First-principles data

[ωB97M-V//ωB97X-D3(BJ)] gaseous NiMe2, name: dimethylnickel (remark: not checked against measurements; the double hybrid and the other functionals disagree; a ground state's spin is unsure): vertical electron affinity = 1.14 eV
[B2GP-PLYP-D3(BJ)//ωB97X-D3(BJ)] gaseous Ni(EtCp)H, name: (ethylcyclopentadienyl)hydridonickel (remark: not checked against measurements; the double hybrid and the other functionals disagree; an electronic state is unsure): vertical electron affinity = 1.65 eV
[CCSD(T)//ωB97X-D3(BJ)] gaseous SnI4, name: tin tetraiodide (remark: not checked against measurements; probably a little low, as the bonds to iodine come out too short): vertical electron affinity = 1.71 eV, vertical detachment energy of the anion = 2.85 eV
[r2SCAN-D4//ωB97X-D3(BJ)] gaseous Cu(OAc), name: (acetato)copper (remark: not checked against measurements): vertical electron affinity = 1.08 eV, adiabatic EA with rearrangement of the anion = 1.37 eV, vertical detachment energy of the rearranged anion = 2.14 eV
[CCSD(T)//ωB97X-D3(BJ)] gaseous VI4, name: vanadium tetraiodide (remark: not checked against measurements; a large triples correction; probably a little low, as the bonds to iodine come out too short): vertical electron affinity = 3.35 eV
[ωB97M-V//ωB97X-D3(BJ)] gaseous BH2I, name: iodoborane (remark: not checked against measurements): vertical electron affinity = 0.30 eV, adiabatic electron affinity EA_ad = 0.50 eV, vertical detachment energy of the anion = 1.02 eV
[ωB97M-V//ωB97X-D3(BJ)] gaseous FeH(CO)4, name: tetracarbonylhydridoiron (remark: not checked against measurements; the double hybrid and the other functionals disagree): vertical electron affinity = 1.55 eV, adiabatic electron affinity EA_ad = 2.22 eV, vertical detachment energy of the anion = 2.96 eV
[r2SCAN-D4//ωB97X-D3(BJ)] gaseous AlCl2Br, name: bromodichloroaluminium (remark: not checked against measurements): vertical electron affinity = 0.20 eV, adiabatic electron affinity EA_ad = 1.53 eV, vertical detachment energy of the anion = 2.71 eV
[r2SCAN-D4//ωB97X-D3(BJ)] gaseous IrF6, name: iridium hexafluoride (remark: not checked against measurements; includes a large, rough spin-orbit shift): vertical electron affinity = 4.80 eV, adiabatic electron affinity EA_ad = 5.15 eV, vertical detachment energy of the anion = 5.33 eV
[B2GP-PLYP-D3(BJ)//ωB97X-D3(BJ)] gaseous B2Cl4, name: diboron tetrachloride (remark: not checked against measurements): vertical electron affinity = 0.20 eV, vertical detachment energy of the anion = 2.21 eV
[r2SCAN-D4//ωB97X-D3(BJ)] gaseous (CF3CO)2O, name: trifluoroacetic anhydride (remark: not checked against measurements): vertical electron affinity = 0.89 eV, vertical detachment energy of the anion = 2.78 eV
[CCSD(T)//ωB97X-D3(BJ)] gaseous TiF(NMe2), name: (dimethylamido)fluorotitanium (remark: not checked against measurements; spin-contaminated): vertical electron affinity = 0.62 eV, adiabatic electron affinity EA_ad = 0.71 eV, vertical detachment energy of the anion = 0.75 eV
[ωB97M-V//ωB97X-D3(BJ)] gaseous WCl5(OEt), name: pentachloro(ethoxo)tungsten (remark: not checked against measurements; far from the other functionals): vertical electron affinity = 3.74 eV, adiabatic electron affinity EA_ad = 3.99 eV, vertical detachment energy of the anion = 4.17 eV
[r2SCAN-D4//ωB97X-D3(BJ)] gaseous W(PH3), name: (phosphine)tungsten (remark: not checked against measurements; a ground state's spin is unsure; the neutral has a lower form): vertical electron affinity = 0.52 eV, adiabatic EA with rearrangement of the anion = 2.26 eV
[CCSD(T)//ωB97X-D3(BJ)] gaseous Cu(CO), name: carbonylcopper (remark: not checked against measurements; spin-contaminated): vertical electron affinity = 0.68 eV
[r2SCAN-D4//ωB97X-D3(BJ)] gaseous TaH2, name: tantalum dihydride (remark: not checked against measurements; a ground state's spin is unsure; not a one-electron transition, so may not be a spectrum's first strong band): vertical electron affinity = 0.84 eV, vertical detachment energy of the anion = 0.82 eV
[B2GP-PLYP-D3(BJ)//ωB97X-D3(BJ)] gaseous AlF2Cl, name: chlorodifluoroaluminium (remark: not checked against measurements): vertical electron affinity = 0.13 eV, adiabatic electron affinity EA_ad = 1.07 eV, vertical detachment energy of the anion = 2.33 eV
[r2SCAN-D4//ωB97X-D3(BJ)] gaseous CuCl2, name: copper dichloride (remark: not checked against measurements; the double hybrid and the other functionals disagree): vertical electron affinity = 3.77 eV, adiabatic electron affinity EA_ad = 3.77 eV, vertical detachment energy of the anion = 3.91 eV
[ωB97M-V//ωB97X-D3(BJ)] gaseous Ir(C2H4)2, name: bis(ethylene)iridium (remark: not checked against measurements; unsure, as CCSD(T) disagrees; includes a large, rough spin-orbit shift): vertical electron affinity = 0.57 eV
[ωB97M-V//ωB97X-D3(BJ)] gaseous CClBr3, name: tribromochloromethane (remark: not checked against measurements): vertical electron affinity = 0.41 eV, adiabatic electron affinity EA_ad = 1.45 eV, vertical detachment energy of the anion = 2.92 eV
[ωB97M-V//ωB97X-D3(BJ)] gaseous TiCpF2, name: (cyclopentadienyl)difluorotitanium (remark: not checked against measurements; spin-contaminated): vertical electron affinity = 0.30 eV
[B2GP-PLYP-D3(BJ)//ωB97X-D3(BJ)] gaseous IrI2, name: iridium diiodide (remark: not checked against measurements; probably a little low, as the bonds to iodine come out too short): vertical electron affinity = 3.14 eV, vertical detachment energy of the anion = 3.32 eV
[PBE0-D3(BJ)//ωB97X-D3(BJ)] gaseous ReO2, name: rhenium dioxide (remark: not checked against measurements): vertical electron affinity = 2.35 eV, adiabatic electron affinity EA_ad = 2.36 eV, vertical detachment energy of the anion = 2.42 eV
[PBE0-D3(BJ)//ωB97X-D3(BJ)] gaseous TiI, name: titanium monoiodide (remark: not checked against measurements; probably a little low, as the bonds to iodine come out too short): vertical electron affinity = 1.02 eV, vertical detachment energy of the anion = 1.16 eV